r2SCAN+rVV10 shifted to the HSE06 gap gives NpBr3F in Ima2 a refractive index n (λ → ∞) of 2.04, an ε$_{∞}$ of 4.15, a refractive index n (λ = 589 nm) of 2.16, a birefringence Δn at long wavelengths of 0.113, a birefringence at 589 nm of 0.158 and a photon energy at which the direct absorption coefficient reaches 1 μm⁻¹ of 2.53 eV.

r2SCAN shifted to the HSE06 gap predicts that FeSn$_{3}$Se in Pm$\bar{3}$m has a refractive index n (λ → ∞) of 4.08, an ε$_{∞}$ of 16.6, a refractive index n (λ = 589 nm) of 5.31, a photon energy at which the direct absorption coefficient reaches 1 μm⁻¹ of 1.38 eV, a calculated blueshift of the absorption onset from the bandgap of 0.52 eV and a photon energy at which the direct absorption coefficient reaches 10 μm⁻¹ of 2.26 eV.

r2SCAN shifted to the HSE06 gap gives KAg$_{2}$ZnF$_{5}$ in Immm a refractive index n (λ → ∞) of 1.60, an ε$_{∞}$ of 2.56, a refractive index n (λ = 589 nm) of 1.62, a birefringence Δn at long wavelengths of 0.014, a birefringence at 589 nm of 0.015 and an Abbe value of 48.

r2SCAN+rVV10 shifted to the HSE06 gap predicts that SrSn$_{2}$Se$_{4}$ in Pnma has a refractive index n (λ → ∞) of 2.66, an ε$_{∞}$ of 7.07, a refractive index n (λ = 589 nm) of 3.08, a birefringence Δn at long wavelengths of 0.130, a birefringence at 589 nm of 0.408 and a photon energy at which the direct absorption coefficient reaches 1 μm⁻¹ of 1.74 eV.

r2SCAN shifted to the HSE06 gap gives NaPrCu$_{2}$F$_{8}$ in I422 a refractive index n (λ → ∞) of 1.49, an ε$_{∞}$ of 2.21, a refractive index n (λ = 589 nm) of 1.50, a birefringence Δn at long wavelengths of 0.024, a birefringence at 589 nm of 0.026 and an Abbe value of 82.

r2SCAN shifted to the HSE06 gap predicts that CsBiF4 in Cmcm has a refractive index n (λ → ∞) of 1.58, an ε$_{∞}$ of 2.49, a refractive index n (λ = 589 nm) of 1.60, a birefringence Δn at long wavelengths of 0.017, a birefringence at 589 nm of 0.025 and an Abbe value of 32.

r2SCAN+rVV10 shifted to the HSE06 gap gives C$_{6}$H$_{9}$N$_{15}$O$_{4}$ in P$\bar{1}$ a refractive index n (λ → ∞) of 1.85, an ε$_{∞}$ of 3.41, a refractive index n (λ = 589 nm) of 1.93, a birefringence Δn at long wavelengths of 0.384, a birefringence at 589 nm of 0.436 and a photon energy at which the direct absorption coefficient reaches 1 μm⁻¹ of 3.26 eV.

r2SCAN+rVV10 shifted to the HSE06 gap predicts that C14H30N8O4Pt in P-1 has a refractive index n (λ → ∞) of 1.79, an ε$_{∞}$ of 3.21, a refractive index n (λ = 589 nm) of 1.85, a birefringence Δn at long wavelengths of 0.407, a birefringence at 589 nm of 0.510 and an Abbe value of 15.

r2SCAN+rVV10 shifted to the HSE06 gap gives Ba$_{3}$Hf$_{2}$Se$_{7}$ in Cmmm a refractive index n (λ → ∞) of 2.86, an ε$_{∞}$ of 8.19, a refractive index n (λ = 589 nm) of 3.53, a birefringence Δn at long wavelengths of 0.088, a birefringence at 589 nm of 0.384 and a photon energy at which the direct absorption coefficient reaches 1 μm⁻¹ of 1.43 eV.

r2SCAN shifted to the HSE06 gap predicts that YCuW2O8 in P-1, #2 has a refractive index n (λ → ∞) of 2.23, an ε$_{∞}$ of 4.97, a refractive index n (λ = 589 nm) of 2.38, a birefringence Δn at long wavelengths of 0.297, a birefringence at 589 nm of 0.429 and a photon energy at which the direct absorption coefficient reaches 1 μm⁻¹ of 2.59 eV.

r2SCAN shifted to the HSE06 gap predicts that CsNaPdH$_{2}$ in I4mm has a refractive index n (λ → ∞) of 2.48, an ε$_{∞}$ of 6.13, a refractive index n (λ = 589 nm) of 2.94, a birefringence Δn at long wavelengths of 0.693, a birefringence at 589 nm of 1.265 and a photon energy at which the direct absorption coefficient reaches 1 μm⁻¹ of 1.61 eV.

r2SCAN+rVV10 shifted to the HSE06 gap gives In$_{2}$SnI$_{2}$Cl$_{2}$ in Immm a refractive index n (λ → ∞) of 2.57, an ε$_{∞}$ of 6.62, a refractive index n (λ = 589 nm) of 3.05, a birefringence Δn at long wavelengths of 0.425, a birefringence at 589 nm of 0.939 and a photon energy at which the direct absorption coefficient reaches 1 μm⁻¹ of 1.99 eV.

r2SCAN shifted to the HSE06 gap+SOC gives Tl2NiPd3Se6 in P-3m1 a refractive index n (λ → ∞) of 4.94, an ε$_{∞}$ of 24.4, a refractive index n (λ = 589 nm) of 3.95, a birefringence Δn at long wavelengths of 0.195, a birefringence at 589 nm of 0.245 and a photon energy at which the direct absorption coefficient reaches 1 μm⁻¹ of 0.50 eV.

r2SCAN shifted to the HSE06 gap gives NaPu(SO4)2 in I-4, #82 a refractive index n (λ → ∞) of 1.70, an ε$_{∞}$ of 2.90, a refractive index n (λ = 589 nm) of 1.72, a birefringence Δn at long wavelengths of 0.013, a birefringence at 589 nm of 0.013 and an Abbe value of 62.

r2SCAN shifted to the HSE06 gap predicts that BaIrV2O8 in P-3 has a refractive index n (λ → ∞) of 2.41, an ε$_{∞}$ of 5.81, a refractive index n (λ = 589 nm) of 2.35, a birefringence Δn at long wavelengths of 0.218, a birefringence at 589 nm of 0.211 and a photon energy at which the direct absorption coefficient reaches 1 μm⁻¹ of 1.27 eV.

r2SCAN+rVV10 shifted to the HSE06 gap gives Fr$_{3}$P$_{2}$Cl$_{9}$ in P$\bar{3}$m1 a refractive index n (λ → ∞) of 2.04, an ε$_{∞}$ of 4.17, a refractive index n (λ = 589 nm) of 2.18, a birefringence Δn at long wavelengths of 0.014, a birefringence at 589 nm of 0.029 and an Abbe value of 8.2.